DD-PBE0 on HSE06 geometries gives In substituting for Hf complexed with N substituting for O in m-HfO2 (charge state +1, total spin 1/2, O site with CN = 3 (avg. O–Hf 2.08 Å), point group ≈ C1) a net unpaired spin on all hafnium atoms combined of 0.01 electrons, a net unpaired spin on all indium atoms combined of 0.00 electrons, a net unpaired spin on all nitrogen atoms combined of 0.78 electrons and a net unpaired spin on all oxygen atoms combined of 0.21 electrons.

r2SCAN+rVV10 gives initially bare GaAs(110), after adsorbing 11.8 Br per nm² (1.35 nm² cell) (remark: a rebuilt layer, which a real surface needn't reach) a mean net atomic charge (Bader) of added Br with 2 Ga neighbors of -0.51 e and a mean Br-Ga bond distance for added Br coordinated to 2 Ga of 2.514 Å.

DFT (PBEsol) predicts that diffusion of the pair of substitutional P and a vacancy on Al sites along the Σ11 (113)[1-10] symmetric tilt grain boundary in L12 Al3Sc (remark: not checked against measurements; a lower path may exist) has a [1-10] migration barrier of 1.39 eV, a [33-2] migration barrier of 1.45 eV, a minimum migration barrier over directions, relative to the bulk value of 0.24 eV and a migration barrier in the easiest direction minus the bulk's, plus the segregation energy of -0.33 eV.

DFT (PBEsol) gives the Zn impurity on the (110) surface of cubic Mo [#229] (one terrace-adsorbed Zn atom per 8.1 Å of ledge, on an unreconstructed vicinal (5 4 -1) face with ledges along [1-11] and terraces 11.5 Å across) a height h above the ideal (unrelaxed) terrace of 1.92 Å and a closest Zn-Mo contact of 2.59 Å.

HISS + transition-state theory with a kT/h prefactor predicts that an As dangling bond (backed by three Ga) near the interface of HfO2 on GaAs(110) (1.2 Å into the GaAs from interface 2, the lower (110) face of GaAs against HfO2, total charge +1, reaction: As-H → bare As + H in a nearby bond) (remark: one path at one site in one model; the bonds that change differ from those named; a carrier stays in the bands, so the reacting atoms have another charge; not checked against measurements) has a log10(k_f/s⁻¹) with zero-point energy correction at 125 °C of -6.8, a log10(k_f/s⁻¹) with zero-point energy correction at 400 °C of 1.5, a log10 of the ZPE-corrected reverse rate constant in s⁻¹ at 125 °C of -6.8 and a log10 of the ZPE-corrected reverse rate constant in s⁻¹ at 400 °C of 1.5.

DFT (r2SCAN) gives substitutional S–V_Al pair diffusion along the Σ3 (112)[1-10] symmetric tilt grain boundary in CsCl-type RuAl (remark: not checked against measurements; the defect's lowest form includes an antisite, and might come apart; not relaxed in its magnetic state) a defect formation energy at the boundary minus that of the same defect in bulk RuAl of -0.37 eV.

harmonic transition-state theory on r2SCAN+rVV10//rev-vdW-DF2 predicts that the reaction Ir(MeCp)(chd)* → Ir(cyclo[C(CH2)CHCHCHCH])(chd)* + H* on Ir(211) precovered with 7.7 O per nm² (1.82 nm² cell, chd: 1,3-cyclohexadiene) (remark: the same calculation in rev-vdW-DF2 missed its lab check on clean surfaces' barriers; may be too fast, as any rise to the separated fragments isn't counted) has a log10 of the probability of reaction per impinging gas molecule at 300 °C, provided the layer does not block it of 0.0.

DFT (r2SCAN) predicts that Au substituting for Si in zincblende Si0.5Ge0.5 (atomically ordered alloy, net magnetization 1 μB/cell (q = 0), 0 μB/cell (q = -1)) (remark: the spin is unsure; this method missed its lab check) has a (0/-) thermodynamic transition level above the valence band edge of 0.36 eV and a (0/-) thermodynamic transition level below the conduction band edge of 0.41 eV.

r2SCAN-D4/SMD//B3LYP-D4 gives the breaking of the Ti-O bond in a cluster model of TiO2, Ti(OH)2F-OTi(OH)3, on reaction with HF2⁻ in the aqueous phase (3 extra explicit H2O, [etchant] = 1 M, incoming ligand coordinates to the metal first) (remark: this method missed its lab check; the change with temperature is unreliable; the metal has fewer neighbors than in many solids, so may react far more easily than its film; the metal may hold too few waters; ωB97M-V's barriers on metals are below measured ones; forms with a further bridge, which can be much lower, were left out) a log₁₀(k_TST/s⁻¹) per bond (80 °C, [etchant] = 1 M) of 4.1.

DFT (r2SCAN) predicts that substitutional platinum on an hafnium site in a-Hf41Si11N48 (site average) (remark: not checked against measurements; a learned potential made the glass; some hops differ from the host atom's; some hops don't start from their lowest state; sites were chosen for an easy hop of the host's atom) has an impurity–vacancy binding energy with a neighboring V_Hf (positive values mean attraction) of -0.84 eV.

r2SCAN+rVV10 predicts that the etch step (*N)SiCl3 + HF(g) → *NH + SiCl3F(g) (HF breaking the last Si-N back bond; once the site has reacted with 2 HCl) on Cl/NH-terminated β-Si3N4(0001) (6.0 Cl/nm², 6.0 NH/nm²) (periodic slab with a lateral area of 1.50 nm²) (remark: includes the strain of a crowded layer; one edge is a state of the slab's back) has an E_LUMO − E_vac of the slab (after the step, any gaseous product desorbed) of -1.65 eV.

DFT (r2SCAN) predicts that an O atom (bonded to 4 In; 3.46 Å from the defect) at interstitial H (charge -1; as a hydroxyl; nearest metals Zn at 2.4 Å, In at 2.5 Å, Zn at 2.7 Å, In at 2.8 Å and In at 3.0 Å) in amorphous In-Ga-Zn oxide (In:Ga:Zn = 4:1:1) (remark: not checked against measurements; a learned potential made the glass; it may ionize in a larger cell; metals trap two of the electrons, and in HSE06 such forms are almost never as stable as charge +1; without the cell's charged background, about 0.2 eV higher per unit of positive charge; with the core hole its sign may differ) has an initial-state O 1s core-level shift (CLS) from the mean O binding energy in the defect-free film of -0.24 eV and an initial-state contribution to the O 1s binding energy shift, referenced to the same atom with no defect present of 0.01 eV.